DFT results

formula; space group; case; functional; remark; result
orthorhombic IrSi; No. 62; unsupported (001) film with a thickness of 1.88 nm, made, [100] transport at 300 K, 24 atomic layers, two Si-terminated surfaces with an as-cut outer Si–Ir interlayer distance of 0.89 Å; PBEsol on rescaled r²SCAN geometries; not checked against measurements; "conductance per unit width in the ballistic limit 3.87 G₀/nm; ballistic conductance per unit cross-sectional area 0.160 ×10¹⁵ S/m²; ballistic conductance per unit area relative to bulk 0.799; σ/σ_bulk in the constant relaxation time approximation with τ = τ_bulk 0.507"
reaction Ru(tmm)(CO)3* → Ru(CH2C(CH)CH2)(CO)3* + H* on Al-terminated RuAl(100) precovered with 5.0 C2H5 per nm²; -; 1.61 nm² cell, tmm: trimethylenemethane; RPBE//rev-vdW-DF2; it binds differently on the clean surface; ΔΔE_TS (covered − clean, each vs. gas phase) 3.62 eV